compound, symmetry, system, functional, result
ZnO2, Pa-3, +2% uniaxial strain along [110], DD-PBE0, calculated smallest direct gap 5.045 eV; median energy of the optical transitions 12.52 eV
monoclinic aluminum niobate, -, "+1.5% shear, axes [100] and [010]", hybrid DFT (HSE06), calculated smallest direct gap 5.473 eV; energy relative to the unstrained cell 0.542 meV/atom; shear stress 0.992 GPa